DFT results

| Crystal | Space group | System | Functional | Remark | Defect formation enthalpy ΔH_f [eV] |
|---|---|---|---|---|---|
| marcasite-type ruthenium diantimonide | #58 | neutral v(Ru) defect, 24-atom cell, Sb-rich | r²SCAN | - | 1.29 |
| potassium tantalum niobium oxide (K₂TaNbO₆) | #225 | neutral v(Ta) defect, 40-atom cell, from the pure elements | RPBE | doubtful: it includes the strain energy of another functional's geometry | 16.71 |
| LiYCu₄ intermetallic | #216 | neutral v(Y) defect, 24-atom cell, from the pure elements | GGA-PBEsol | - | 2.78 |
| niobium rhenium silicide (NbReSi) | #157 | neutral Re(Si) defect (6-fold site), 27-atom cell, from the pure elements | LAK | doubtful: it includes the strain energy of another functional's geometry | 2.88 |
| ZnMgSi₂N₄ | #4 | neutral v(N) defect (site 1 of 4), 32-atom cell, from the pure elements | GGA-PBEsol | doubtful: it includes the strain energy of another functional's geometry | 5.79 |
| CsPbBr3 | I4/mcm | neutral Br vacancy (6-fold site), 30-atom cell, from the pure elements | SevenNet-0 (machine-learned potential) | - | 1.71 |
| niobium titanium silicide (NbTi₃Si₄) | #47 | neutral Ti(Si) defect (site 1 of 2), 32-atom cell, from the pure elements | PET-OMAD-S (machine-learned potential) | - | 0.25 |
| Si₂CGe | #160 | neutral Liᵢ defect, 32-atom cell, from the pure elements | LDA | - | 1.05 |
| WNbTaSe₄S₂ | - | neutral v(S) defect (next to 2 Ta and 1 W) in a sheet, 27-atom cell, from the pure elements | r²SCAN | - | 3.42 |
| GeSi₅C₅Sn | #156 | neutral v(Si) defect (site 3 of 5), 36-atom cell, from the pure elements | PET-OMat-S (machine-learned potential) | - | 5.06 |
| barium magnesium zinc silicide (BaMg₂Zn₂Si₃) | #115 | neutral Si(Mg) defect, 32-atom cell, from the pure elements | AM05 | doubtful: it includes the strain energy of another functional's geometry | 0.55 |
| rock-salt tin selenide | #225 | neutral Oᵢ defect, 32-atom cell, from the pure elements | GGA-PBE | doubtful: it includes the strain energy of another functional's geometry | -0.44 |
| lithium metasilicate | #36 | neutral v(Li) defect, 48-atom cell, from the pure elements | LAK | doubtful: it includes the strain energy of another functional's geometry | 5.70 |
| GeSi7 | I-42m | neutral Ge vacancy, 32-atom cell, Ge-rich | rSCAN | doubtful: it includes the strain energy of another functional's geometry | 3.75 |
| CdBe4S3Se2 | Cm | neutral Be vacancy (site 2 of 4), 30-atom cell, from the pure elements | GGA-PBEsol | doubtful | 3.68 |
| HfTi₂CN₂ | #156 | neutral v(Hf) defect, 24-atom cell, from the pure elements | PET-OMAD-S (machine-learned potential) | - | 5.45 |